| Compound | Case | Functional | Remark | Result |
|---|---|---|---|---|
| bare Ru(0001) slab | bis(ethylcyclopentadienyl)ruthenium adsorbed on a full inhibitor layer of CF3COOH (bound by CF3COOH → C2O2F3* + ½ H2; 6.3 per nm²), less one molecule per cell,, 1.57 nm² cell | transition-state theory on optB88-vdW//r2SCAN+rVV10 | not checked against measurements; the inhibitors move aside, over an unknown barrier; with estimated vibrations | Arrhenius activation energy of molecular desorption (250 °C) 1.09 eV; log10 of the rate constant of molecular desorption in s⁻¹ (150 °C) 5.3; log10 of the rate constant of molecular desorption in s⁻¹ (250 °C) 7.8; log10 of the rate constant of molecular desorption in s⁻¹ (350 °C) 9.4 |
| amorphous Si3N4 with 4.3 NH2 and 4.3 NH per nm² | MoO2Cl2 adsorbed on a full inhibitor layer of CF3C2H4SH (bound by CF3C2H4SH + NH2* → C3H4SF3* + NH3; 3.4 per nm²), less one molecule per cell,, 1.16 nm² cell | r2SCAN+rVV10 | not checked against measurements; one patch of a glass that a learned potential made; the reference layer relaxed to a lower form; the slab has a lower form | molecular adsorption energy (negative if bound) -0.84 eV |
| CCHCC adsorbed on Mo(110) | - | r2SCAN+rVV10//rev-vdW-DF2 | the same calculation in rev-vdW-DF2 missed its lab check | formation energy (against CH4(g) and H2(g)) 4.14 eV |
| bare Si(100) p(2×2) surface with tilted dimers | Cl atom (in Cl2MoO; bonded to Mo; Cl-Mo 2.32 Å) of reacted MoOCl4 (split into Cl2MoO (on Si) and 2 × Cl (on Si)), coverage 0.85 per nm² | HSE06 ΔSCF on r2SCAN+rVV10 geometries | not checked against measurements; other products may be lower; less sure, as electrons probably drifted into a level that the hole pulls down | core-level Cl 2p3/2 binding-energy shift (relative to Cl bonded to Mo in gaseous MoOCl4) -1.64 eV |
| (0001) face of alpha-quartz SiO₂ bearing 9.7 geminal silanols per square nanometer | etch step (*O)2SiF2 + MeOH(g) → (*O)SiF2(OCH3) + *OH (MeOH breaking the Si-O back bond), 1.44 nm² cell | RPBE//r2SCAN+rVV10 | not checked against measurements | adsorption energy before reaction (negative if bound) -0.30 eV; reaction energy (from the separated reactants to the product) 0.47 eV |
| bare Pt(111) slab | reaction Ru(tmm)(CO)3 → Ru(tmm)(CO)2* + CO* (Ru(tmm)(CO)3 = tricarbonyl(trimethylenemethane)ruthenium) at a full inhibitor layer of butanethiol (bound by BuSH → C4H9S* + ½ H2; 5.4 per nm²), less one molecule per cell,, 1.67 nm² cell, gas at 10 Pa | transition-state theory on optB88-vdW//r2SCAN+rVV10 | not checked against measurements; a higher saddle may lie on the way; from a constrained structure, not a true saddle; the product can fall back, so it assumes a further step that takes 1 s; with estimated vibrations | log10 of the net rate per site in s⁻¹, ignoring competing reactions (150 °C) -9.7; log10 of the net rate per site in s⁻¹, ignoring competing reactions (250 °C) -10.5; log10 of the net rate per site in s⁻¹, ignoring competing reactions (350 °C) -10.9 |
| amorphous InGaZnO₄ | Ga atom (bonded to 4 O at 1.82 to 1.88 Å), defect-free, quenched sample 4 | r²SCAN | such values missed their lab check; a learned potential made the glass | quadrupole coupling C_Q of ⁷¹Ga 16.3 MHz; field-gradient asymmetry η 0.87 |
| Gd/F co-substituted polar orthorhombic HfO₂, Gd at 3.12% of the cation sublattice and F at 1.56% of the anion sublattice | stress-free, one quasi-random Hf31GdO63F cell, lowest unconstrained path found for polarization reversal in 32 formula units | GGA-PBEsol | not checked against measurements | switching barrier 57.1 meV per formula unit |